Calculated properties

Task: estimate the r²SCAN result for a neutral In interstitial in La₆In₂C [Fm-3m, cubic] (supercell of 36 atoms).
Answer: DOS within ~0.4 eV of EF 0.895 states/eV per atom

Q: What does PBEsol give for Co₂Pd₃Ni₂ [R3m, rhombohedral]?
A: The lattice parameter along the a axis is 2.620 angstrom, the lattice parameter c is 43.91 angstrom, the theoretical density is 10.58 g/cm3, the mean nearest-neighbour distance is 2.523 angstrom and the smallest interatomic separation is 2.423 angstrom.

Q: What does r²SCAN+D3(BJ) give for ordered PtSe₁.₈Te₀.₂ [Cm, monoclinic]?
A: The volume per atom is 21 Å^3/atom.

Task: estimate the OFR2 result for a B substitutional on C (site 5 of 6) in HfTaNbC₃ [P3m1, trigonal] (1 of 24 replaced).
Answer: DOS within ~0.4 eV of EF 0.382 states/eV per atom

Q: What does r²SCAN give for a (0 1 0) slab of Cs₂CaCd₂S₄ [C2/m, monoclinic] (8.4 Å thick film)?
A: The ionization potential is 4.3 eV.

Task: estimate the MACE-MPA-0 (machine-learned potential) result for a neutral In-on-As antisite (site 3 of 5) in In4Ga4P3As5 [P3m1] (48-atom cell, from the pure elements).
Answer: formation energy E_f 1.8 eV

Q: What does PBEsol give for a neutral O vacancy (next to 1 Hf and 1 Mn) in Ba₃Hf₂MnO₉ [P-3m1, trigonal] (supercell of 30 atoms)?
A: The total spin moment ms of the cell is 6 μ_B and the maximum local spin moment is 2.968 μ_B.

Q: What does r²SCAN+rVV10 give for RuNi₄Al₅ [C2/m, monoclinic]?
A: The DOS within ~0.2 eV of EF is 0.471 states/eV per atom.